HSE06+D3(BJ) gives a vacant O site near the amorphous HfO2/monolayer WSe2 interface (2.0 Å from interface 2 in a-HfO2, coordinated by 3 Hf) (remark: one site in one model; one charge is only metastable; a lower structure may be missing; this method missed its lab check) a vertical level above valence band of monolayer WSe2 (charge +1 to +2) of 0.65 eV, a reorganisation energy released in charge state +2 after vertical charge transition from +1 of 1.15 eV and a mass-weighted distortion ΔQ (+2/+1) of 5.8 amu^½ Å.